{"formula": "V_O–2F complex near the Al2O3/In0.5Ga0.5As(110) interface", "case": "0.3 Å into the amorphous Al2O3 from interface 1, the upper (110) face of In0.5Ga0.5As against Al2O3", "xc": "hybrid DFT (HSE06)", "remark": "one site in one model; includes a wider rearrangement of the stack; not checked against measurements", "binding energy (positive if bound) relative to 2 separate atoms of interstitial F 5.6 Å into the amorphous Al2O3 (Fermi level at the VBM of In0.5Ga0.5As) [eV]": 0.34, "binding energy (positive if bound) relative to 2 separate atoms of interstitial F 5.6 Å into the amorphous Al2O3 (Fermi level at mid-gap of In0.5Ga0.5As) [eV]": -0.18, "binding energy (positive if bound) relative to 2 separate atoms of interstitial F 5.6 Å into the amorphous Al2O3 (Fermi level at the CBM of In0.5Ga0.5As) [eV]": -0.70}